DFT results

Al7P2As5 (I-4m2), Be substituting for Al (site 2 of 4), 1 in 14; r2SCAN+D3(BJ)-ATM+SOC; theoretical largest Eg near the Fermi energy 1.540 eV; theoretical energy of the lowest unoccupied state relative to the highest occupied state 0.000 eV